DFT results

crystal, case, theory, remark, intrinsic coercive field from the path's steepest slope (forward) [MV/cm], intrinsic coercive field from the path's steepest slope (backward) [MV/cm]
"HfO2 (polar orthorhombic, No. 29) doped with Nb on 3.12% of cation sites and N on 1.56% of anion sites", "mechanically free, single SQS configuration Hf31NbO63N, uniform polarization flip, spacer layers turn polar and polar layers turn into spacers", PBEsol, the same calculation in r2SCAN+rVV10 missed its lab check; another path to the same state is lower; real films switch at far lower fields, 15.8, 16.0
polar o-ZrO2 co-doped on the cation sublattice with Lu (12.5%) and Ta (12.5%), "σ = 0, Zr24Lu4Ta4O64 SQS (one configuration), homogeneous P reversal through Pbcm, O anions traversing the metal planes", LDA, the same calculation in r2SCAN+rVV10 missed its lab check; real films switch at far lower fields, 15.6, 16.7